* Ga1 N1, W at an interstitial site (Wᵢ), charge +1, spin 1/2, about Cs symmetry, nucleus: Ga with 4 N at 1.89 to 1.98 Å and 1 W at 2.57 Å, 2.57 Å from the atom with the most spin: r2SCAN on HSE06 geometries (remark: the isotropic part lacks core polarization; in a test radical the isotropic part was over 25% off the all-electron value) gallium-69 contact hyperfine constant -41.9 MHz, ⁶⁹Ga anisotropic hyperfine parameter b (A∥ = a + 2b) 2.98 MHz